- OH-terminated amorphous SiO2 (4.1 OH nm⁻²), reaction O-H* + Ru(EtCp)2 → O-Ru(EtCp)* + EtCpH (Ru(EtCp)2 = bis(ethylcyclopentadienyl)ruthenium) at a full inhibitor layer of trimethoxy(phenyl)silane (bound by SiPh(OMe)3 + H* → SiC8H11O2* + CH4O; 2.1 per nm²), supercell area 1.45 nm², p_gas = 10 Pa: transition-state theory on r2SCAN+rVV10 (remark: not checked against measurements; one patch of a glass that a learned potential made; the slab has a lower form; with estimated vibrations) lg(r_net / s⁻¹) per site, competing pathways excluded, T = 150 °C -28.9, lg(r_net / s⁻¹) per site, competing pathways excluded, T = 250 °C -24.0, lg(r_net / s⁻¹) per site, competing pathways excluded, T = 350 °C -20.7